First-principles data

[r²SCAN0] MgCdS2 in Cm: calculated VBM–CBM gap = 4.14 eV